First-principles data

formula; system; method; remark; result
bare W(110); "tetrakis(ethylmethylamido)hafnium adsorbed on a full inhibitor layer of butylphosphonic acid (bound by BuPO3H2 → PC4H10O3* + ½ H2; 5.4 per nm²), 1.48 nm² cell, gas at 10 Pa"; transition-state theory on r2SCAN+rVV10; "not checked against measurements; with estimated vibrations"; common logarithm of the fraction of sites occupied by the intact molecule at equilibrium at 250 °C, disregarding reactions -10.5
gas-phase oxidative addition of HCl to Ir(CH2CHCH2)(CO)2 to form IrH(CH2CHCH2)Cl(CO)2; -; transition-state theory with Eckart tunneling on PW6B95-D3(BJ)//ωB97X-D3(BJ); "the same calculation in ωB97M-V missed its lab check on rates; may be far slower at low pressure"; "log10 of the bimolecular rate constant in cm³/(molecule·s) at 100 °C (high-pressure limit) -19.6; log10 of the bimolecular rate constant in cm³/(molecule·s) at 200 °C (high-pressure limit) -18.3; log10 of the bimolecular rate constant in cm³/(molecule·s) at 300 °C (high-pressure limit) -17.3; log10 of the bimolecular rate constant in cm³/(molecule·s) at 400 °C (high-pressure limit) -16.7"